First-principles data

With MACE-MPA-0 (machine-learned potential), we obtain for a Ni substitutional in Au (substituted fraction x = 1/27) a substitution energy of 0.44 eV. With MACE-MPA-0 (machine-learned potential), we obtain for Sb incorporated on the Si sublattice in ordered Ge₀.₇₅Si₀.₂₅ (#160) (substituted fraction x = 1/7) a substitution energy of 0.33 eV. With GGA-PBEsol, we obtain for P incorporated on the Te sublattice (next to 3 Mg and 1 Zn) in ordered Mg₀.₅Zn₀.₅Te (#156) (substituted fraction x = 1/18) a substitution energy of 1.55 eV. With PET-OMAD-S (machine-learned potential), we obtain for Lu incorporated on the Y sublattice in YRu₃AlSi (#187) (substituted fraction x = 1/6) a substitution energy of 0.40 eV. With GGA-PBE, we obtain for Sb incorporated on the Si sublattice in ZnSiN₂ (#156) ((0001) biaxial strain ε∥ = +1.2% (ordered-cell indexing), 1 of 9 sublattice sites) a substitution energy of 3.81 eV. With SevenNet-0 (machine-learned potential), we obtain for Ge incorporated on the As sublattice in Li₂Mg₃As₂S (#123) (substituted fraction x = 1/8) a substitution energy of 1.03 eV. With GGA-PBEsol, we obtain for Sn incorporated on the Ta sublattice in TaTi₃Si₄ (#47) (substituted fraction x = 1/4) a substitution energy of 1.67 eV. With r²SCAN, we obtain for Fe incorporated on the Ir sublattice in IrCuAl₄ (#166) (substituted fraction x = 1/4) a substitution energy of 2.84 eV. Calculations on a Sn substitutional in BC8 C (substituted fraction x = 1/32) with SevenNet-0 (machine-learned potential) yield a substitution energy of 6.01 eV. Calculations on Cd incorporated on the Al sublattice (4-fold site) in CsAl₃ (#22) (substituted fraction x = 1/18) with GGA-PBE yield a substitution energy of 0.07 eV. Calculations on Hf incorporated on the Ge sublattice in Ge₃N₄ (#220) (substituted fraction x = 1/12) with MACE-MPA-0 (machine-learned potential) yield a substitution energy of -3.02 eV. Calculations on In incorporated on the Ag sublattice in Ti₂Ag (#139) (substituted fraction x = 1/9) with PET-OMAD-S (machine-learned potential) yield a substitution energy of -0.38 eV. With SCAN, we obtain for Sb incorporated on the S sublattice in cinnabar (HgS) (substituted fraction x = 1/12) (remark: doubtful: it includes the strain energy of another functional's geometry) a substitution energy of 1.28 eV. Calculations on P incorporated on the Se sublattice (site 4 of 4) in Hf₃Ta₂S₆Se₄ (#156) (substituted fraction x = 1/12) with PET-OMAD-S (machine-learned potential) (remark: doubtful: it includes the strain energy of another functional's geometry) yield a substitution energy of 1.84 eV. With r²SCAN, we obtain for Cl substituting for O in delafossite PdCoO2 (R-3m) (1 in 14) (remark: doubtful: it includes the strain energy of another functional's geometry) a substitution energy of 3.35 eV. Calculations on P incorporated on the Te sublattice in ordered HgTe₀.₇₅S₀.₂₅ (#215) (substituted fraction x = 1/12) with GGA-PBEsol yield a substitution energy of 0.83 eV. Calculations on Cl incorporated on the O sublattice in Fe₂OSe (#65) (substituted fraction x = 1/8) with GGA-PBEsol yield a substitution energy of 2.75 eV. Calculations on Bi substituting for S in wurtzite CdS (P63mc) (1 in 18) with MACE-MPA-0 (machine-learned potential) yield a substitution energy of 2.11 eV. With SevenNet-0 (machine-learned potential), we obtain for In incorporated on the Al sublattice (site 1 of 3) in ordered Ga₀.₂₅Al₀.₇₅N (#26) (substituted fraction x = 1/12) a substitution energy of 3.69 eV. With SevenNet-l3i5 (machine-learned potential), we obtain for Re incorporated on the Cr sublattice in hexagonal CrSi₂ (substituted fraction x = 1/9) a substitution energy of 0.38 eV. Calculations on In incorporated on the Sn sublattice in AgSn₂ (#225) (substituted fraction x = 1/16) with r²SCAN+D3(BJ)+SOC (remark: doubtful: it includes the strain energy of another functional's geometry) yield a substitution energy of -0.29 eV. With PET-OMat-S (machine-learned potential), we obtain for Sr incorporated on the Ba sublattice in Ba₃Ac (#194) (substituted fraction x = 1/18) a substitution energy of 0.00 eV. With r²SCAN, we obtain for Se incorporated on the C sublattice in Hf₄C₃N (#221) (substituted fraction x = 1/12) (remark: doubtful) a substitution energy of 2.31 eV. With MACE-MPA-0 (machine-learned potential), we obtain for Ru substituting for Co in CoNiAl2 (P4/mmm) (1 in 8) a substitution energy of -0.21 eV.